Th5PSe4 in I4/mmm was studied in r2SCAN+rVV10, where its states at Fermi level with spin-orbit coupling equals 0.63 per eV per atom.
ZrZnAl in P-6m2 was studied in r2SCAN, where its mean interband ε2 from 800 to 2500 nm equals 21.
Within r2SCAN, HfFeIr in Imma is found to have a magnetisation of 0.65 T and a spin polarisation at Fermi level of -26 %.
Within r2SCAN+U, Sc2VMoO6 in R3 is found to have a gap slope with pressure of -4.0 meV/GPa, a calculated gap slope with log volume of 0.79 eV, a calculated least direct gap slope with log volume of 0.96 eV, a log moment slope with log volume of 0.23 and a hydrostatic bulk modulus of 200 GPa.